DFT results

At the WC level, the (100) facet of Sr2TiSnO6 (I4/m) (5.7 Å film) (remark: doubtful: it includes the strain energy of another functional's geometry) shows a surface energy of 1.01 J/m².
According to r2SCAN+rVV10, the (11-20) facet of MoP (P-6m2) (6.4 Å film) (remark: doubtful: it includes the strain energy of another functional's geometry) has a surface energy of 2.78 J/m².
Experimentally, the (110) surface of GaAs (F-43m) has a surface energy of 0.87 J/m² ((110) face, fracture energy, fracture experiments). According to DFT-PBEsol, the (110) facet of ZB GaAs (8.1 Å film) (remark: doubtful: it includes the strain energy of another functional's geometry) has a surface energy of 0.70 J/m².
At the DFT (LDA) level, the (110) facet of ordered PbS0.5Se0.5 (P4/mmm) (12.0 Å film) (remark: doubtful: it includes the strain energy of another functional's geometry) shows a surface energy of 0.30 J/m².
Experimentally, HfC (phase not stated) has a mean surface energy of 1.825 J/m² (1773 K, multiphase equilibrium). At the DFT-PBE level, the (001) facet of B1 HfC (13.9 Å film) shows a surface energy of 1.71 J/m².
At the DFT-r2SCAN level, the (100) surface of Pt4Pd (C2/m) (12.0 Å film) (remark: doubtful: it includes the strain energy of another functional's geometry) shows a surface energy of 1.96 J/m².
At the PW91 level, the (001) facet of Ni2Cu3 (C2/m) (10.6 Å film) (remark: doubtful: it includes the strain energy of another functional's geometry) shows a surface energy of 2.48 J/m².
According to DFT-PBE, the (11-20) facet of Ca3SSe2 (P-6m2) (8.2 Å film) has a surface energy of 0.68 J/m².